First-principles data

LAK on r2SCAN+rVV10 geometries predicts that HfS2 (P-3m1) with Cl on 2.08% of the S sites (6.2×10²⁰ cm⁻³) (bulk layered crystal, periodic array of neutral dopants, at the undoped r2SCAN+rVV10 lattice, no spin-orbit coupling) (remark: not checked against measurements) has a theoretical bandgap of the undoped material of 1.620 eV.
r2SCAN meta-GGA predicts that interstitial O near the interface of Al2O3 on Al0.25Ga0.75N(0001) (3.8 Å into the amorphous Al2O3 from interface 1, the Ga face, (0001), of Al0.25Ga0.75N against Al2O3, bonded to 2 Al + 1 O at charge 0, bonded to 3 Al at charge -2) (remark: one site in one model; a metastable level in HSE06; the same calculation in HSE06 missed its lab check) has a thermodynamic charge transition level ε(0/-1) referenced to the Al₀.₂₅Ga₀.₇₅N valence band maximum of 0.90 eV and a thermodynamic charge transition level ε(-1/-2) referenced to the Al₀.₂₅Ga₀.₇₅N valence band maximum of 0.91 eV.
HISS gives a chlorine atom occupying an oxygen lattice site in cuprite (Cu₂O) (net spin 1 μB at charge 0 and 0 μB at charge -1, in a metastable form at charge 0) (remark: it has rearranged away from the named sites; one charge is never the lowest (negative U); such values missed their lab check) a relaxation energy in charge state 0, from the equilibrium geometry of charge state -1 of 0.41 eV and a relaxation energy in charge state -1, from the equilibrium geometry of charge state 0 of 0.32 eV.
HSE06-D3(BJ)//r2SCAN+rVV10 gives the ligand transfer F* + SOCl2 → Cl* + SOFCl, which hands Cl to a top Sc atom (originally bonded to 5 F) on ScF₃(100), fivefold site (1.62 nm² cell) (remark: r2SCAN+rVV10 missed its lab check on barriers; a lower path may exist) an activation energy Ea, referenced to the adsorbed state of 1.05 eV, a TS energy relative to separated reactants of -0.14 eV, a reverse activation barrier relative to the adsorbed products of 0.43 eV and a max_(i<j) (Ej − Ei) along the reaction path, including desorption of 1.22 eV.
r2SCAN+rVV10 on rescaled r2SCAN geometries predicts that interstitial sulfur in orthorhombic TiSi₂ (No. 63) (most stable site, S taken from H2S with release of H2) (remark: not checked against measurements) has a solution energy without ZPE correction of 4.98 eV and a ZPE-corrected solution energy (ZPE from r2SCAN) of 4.92 eV.
HSE06 ΔSCF on r2SCAN+rVV10 geometries predicts that a C atom (in C2H5; bonded to 2 H and C, and to Ge of the surface) of reacted ZnEt2 (split into C2H6OZn (with OH from the slab, on O) and C2H5 (on Ge)) on OH/H-terminated Ge(100)-(2×1) (one of each per dimer, all OH on the same side of the dimer row) (coverage 0.78 per nm²) (remark: its lab check passed, but had no case like this; other products may be lower) has a C 1s core ionization energy (relative to the vacuum level of the surface with no adsorbate, calibrated using one experimental peak) of 288.75 eV.
r2SCAN meta-GGA predicts that an O atom (neighbours Zn at 1.91 Å (which has 4 O), Zn at 1.96 Å (5 O), Zn at 2.03 Å (4 O), Zn at 2.05 Å (4 O); 2.58 Å from the defect) at interstitial H (charge -1; as H on metal; nearest metals Zn at 1.8 Å, Zn at 1.8 Å, Zn at 2.5 Å, Zn at 2.7 Å and In at 3.0 Å) in non-crystalline In–Ga–Zn oxide with [In]:[Ga]:[Zn] = 1:1:2 (remark: not checked against measurements; a learned potential made the glass; usually not the lowest form at this charge; without the cell's charged background, about 0.2 eV higher per unit of positive charge; with the core hole its sign may differ) has a ΔEB(O 1s, initial state) with respect to the pristine-film O average of -0.28 eV and an O 1s binding energy shift in the initial-state approximation, relative to the same atom without the defect of -0.55 eV.
PBE0-D3(BJ)/SMD//B3LYP-D4 predicts that the aqueous cleavage of the Si-N bond of Si(NH2)3-NH2 (a cluster model of silicon nitride) by OH⁻ (2 further explicit waters, etchant at 1 mol/L, associative path) (remark: this method missed its lab check) has a Gibbs free energy of association of the separated reactants into the reactant complex at 25 °C of 22.8 kJ/mol, a Gibbs free energy of the first transition state (Si-O bond formation and H transfer) relative to the separated reactants at 25 °C of 74.8 kJ/mol, a free energy of intermediate 1 (adduct) at 25 °C with respect to the separated reactants of 42.5 kJ/mol, a second-intermediate free energy referenced to the free reactants (adduct, 25 °C) of 28.5 kJ/mol, a free energy of the third transition state (Si-N bond breaking) with respect to the isolated reactants at 25 °C of 36.6 kJ/mol and a Gibbs free energy of the product complex relative to the separated reactants at 25 °C of -30.5 kJ/mol.
harmonic transition-state theory on rev-vdW-DF2 predicts that the reaction Ni(CH2CHCH2)(Cp)* → Ni(CH2CHCH)(Cp)* + H* on Ni-terminated δ-Ni2Si(100) (axes b < a < c) precovered with 22.9 Ni per nm² (1.05 nm² cell) (remark: this method missed its lab check on clean surfaces' barriers; the barrier may be too high, as the path starts above the reactants' lowest state; the program warned about an electronic state; may be too fast, as any rise to the separated fragments isn't counted) has a log10 of the reactive sticking coefficient at 300 °C of 0.0.
r2SCAN with semicore states predicts that an In atom (bonded to 5 O at 2.11 to 2.19 Å) in amorphous In-Ga-O with In:Ga = 3:1 (defect-free, quenched sample 6) (remark: such values missed their lab check, which had only other elements; a learned potential made the glass) has a ¹¹⁵In quadrupolar coupling constant C_Q of 282 MHz.
r2SCAN meta-GGA gives Si-for-W substitution in amorphous W₃₉Si₂₃N₃₈ (mean over sites) (remark: not checked against measurements; a learned potential made the glass) a substitution energy with bulk Si and bulk W as reference states of 0.27 eV.
r2SCAN+rVV10 gives Fe_5 on clean ZrN(100) (lowest flat-lying form) (remark: its magnetic state differs between methods; the flat form isn't level) a closest Fe···Fe contact within the cluster of 2.28 angstrom, a minimum distance to surface N atoms of 1.91 angstrom, a sum of the Bader charges of the cluster atoms of -0.74 e, a net spin magnetization of the cluster by Hirshfeld partitioning of 15.8 Bohr magnetons and an adhesion energy from a single-point free-cluster reference at the supported geometry (positive if bound) of 8.92 eV.
r2SCAN+rVV10 predicts that a (0001)-cut slab of B4 (wurtzite, P63mc) GaN with 6 cationic layers and vacuum on both sides (2×2 cell, with 4 × (F⁻ added on the positive face and H⁺ added on the negative face) per 35 Å² cell) (remark: not checked against measurements; the relaxation didn't fully converge) has a deviation of the cation interplanar spacing d_1,2 from its bulk value (planes indexed from the surface with positive polarization charge) of 2.8 %, a deviation of the cation interplanar spacing d_2,3 from its bulk value (planes indexed from the surface with positive polarization charge) of 0.7 %, a deviation of the cation interplanar spacing d_3,4 from its bulk value (planes indexed from the surface with positive polarization charge) of 0.6 %, a deviation of the cation interplanar spacing d_4,5 from its bulk value (planes indexed from the surface with positive polarization charge) of 0.6 % and a deviation of the cation interplanar spacing d_5,6 from its bulk value (planes indexed from the surface with positive polarization charge) of 0.9 %.
r2SCAN meta-GGA predicts that an H atom (neighbours Zn at 1.58 Å (which has 2 O), In at 2.15 Å (5 O), In at 2.42 Å (4 O); nearest O at 2.51 and 2.52 Å) at an O vacancy with one H 2.0 Å away (charge -1; as H on metal; the missing O was bonded to 1 In and 3 Zn; the metals nearest to the vacant site are In at 1.6 Å, Zn at 1.9 Å, Zn at 2.1 Å, Zn at 2.6 Å and Zn at 3.3 Å) in amorphous In-Zn oxide (In:Zn = 1:1) (remark: such values missed their lab check, which had only other elements; a learned potential made the glass; it may ionize in a larger cell; metals trap two of the electrons, and in HSE06 such forms are almost never as stable as charge +1) has a nuclear quadrupole coupling constant C_Q of ²H of 0.071 MHz and an EFG asymmetry parameter η of 0.11.
r2SCAN meta-GGA predicts that an O atom (bonded to 1 Ga and 3 Zn; 3.34 Å from the defect) at an O vacancy holding one H (charge -1; as H on metal; the missing O was bonded to 1 Ga and 3 Zn; nearest metals Ga at 1.7 Å, Zn at 1.9 Å, Zn at 2.1 Å, Zn at 2.3 Å and Ga at 3.5 Å) in amorphous Ga-Zn-O with Ga:Zn = 1:2 (remark: such values missed their lab check; a learned potential made the glass; metals trap two of the electrons, and in HSE06 such forms are almost never as stable as charge +1) has a ¹⁷O NMR quadrupolar coupling parameter C_Q of -2.74 MHz and an EFG asymmetry parameter η of 0.88.
rev-vdW-DF2//r2SCAN+rVV10 gives the reaction HCl(g) → Cl(surface) + 1/2 H2(g) on initially unpassivated ruthenium (101̄0) surface with chlorine adsorbed to an areal density of 4.4 atoms/nm² (0.92 nm² cell) (remark: r2SCAN+rVV10 missed its lab check; its electronic state is in doubt; r2SCAN+rVV10's magnetism here may be an artefact) a mean differential reaction energy over the range from zero to this coverage of -1.78 eV.
RPBE on r2SCAN geometries gives vacancy-mediated migration of nickel in hexagonal Hf (No. 194) (on Hf's site, paired with a vacancy of Hf) (remark: not checked against measurements) an activation energy for migration within the (001) plane of 0.64 eV, an Em (3D), upper bound of 0.73 eV, a highest saddle-point energy for solute jumps, relative to the most stable solute–vacancy pair of 0.64 eV and a solute–vacancy binding energy (positive = attractive) of 0.11 eV.
r2SCAN+rVV10 predicts that the reaction O(surface) + H2S(g) → S(surface) + H2O(g) on initially bare rutile SnO2(110), after replacing 1.6 O per nm² by S (1.29 nm² cell) (remark: not checked against measurements; sensitive to the slab's thickness) has a mean differential reaction energy over the range from zero to this coverage of -0.67 eV and a mean ΔE_rxn from 0.8 nm⁻² up to this coverage of -0.64 eV.
optB88-vdW//rev-vdW-DF2 gives SiH3SiH2 adsorbed on Co/Si-terminated CoSi(100) precovered with 8.5 Cl per nm² (1.17 nm² cell) (remark: the same calculation in rev-vdW-DF2 missed its lab check on clean surfaces; the surface itself rearranges; the layer rearranges into a higher form than its reference, and a lower one may exist) an E_f (vs. SiH₄(g), H₂(g)) of 0.99 eV and a change in adsorbate binding energy from the clean surface (positive = weakened, negative = strengthened) of 3.11 eV.
PBEsol on HSE06 geometries predicts that a beryllium atom occupying an aluminum lattice site complexed with a germanium atom occupying an aluminum lattice site in AlN (charge +1, spin 1/2, about C1 symmetry, nucleus: Al with 4 N at 1.87 to 1.90 Å, 1.89 Å from the atom with the most spin) (remark: the isotropic part lacks core polarization) has a ²⁷Al isotropic hyperfine coupling constant of -20.7 MHz and a ²⁷Al anisotropic hyperfine constant b (A∥ = a + 2b) of 0.74 MHz.
r2SCAN meta-GGA predicts that an O atom (bonded to 2 In and 1 Zn; 3.21 Å from the defect) at an O vacancy (charge 0; the missing O was bonded to 2 In and 1 Ga; nearest metals In at 1.5 Å, In at 2.0 Å, Ga at 2.1 Å, Ga at 3.2 Å and Zn at 3.4 Å) in amorphous In-Ga-Zn oxide (In:Ga:Zn = 2:1:2) (remark: not checked against measurements; a learned potential made the glass; with the core hole its sign may differ) has a ΔEB(O 1s, initial state) with respect to the pristine-film O average of -0.14 eV and an O 1s binding energy shift in the initial-state approximation, relative to the same atom without the defect of -0.43 eV.
RPBE predicts that tetragonal NbAl₃ (No. 139) (D022 structure, in uniaxial strain normal to (001), lateral lattice held) (remark: past the first instability in r2SCAN) has a true tensile stress at 18% strain of 26.5 GPa, a true tensile stress at 21% strain of 27.5 GPa, a true tensile stress at 24% strain of 27.8 GPa, a true tensile stress at 27% strain of 27.4 GPa and a true tensile stress at 30% strain of 26.7 GPa.
HSE06 on r2SCAN+rVV10 geometries predicts that Be-substituted polar orthorhombic HfO₂ with Be on 3.12% of cation sites and 1.56% of the O sites vacant to compensate it ((111) film at 0% biaxial strain, one quasi-random Hf31BeO63 cell, uniform polarization reversal with the polar and spacer layers swapping roles) (remark: another path to the same state is lower) has a theoretical Eg (at the transition state) of 5.73 eV.
r2SCAN+rVV10 gives ferroelectric orthorhombic HfO₂ (space group Pca21) with 3.12% of the anion sites occupied by N and 3.12% by F (stress-free, Hf32O60N2F2 cell, uniform polarization reversal with oxygen crossing the cation planes, through Pbcm) (remark: not checked against measurements) an energy barrier for polarization reversal of 165.3 meV per formula unit, an energy of the polarization-reversed state with respect to the starting state, for a fixed dopant arrangement of 11.8 meV per formula unit and a Psp (half the switching charge along c) of 67.0 μC/cm².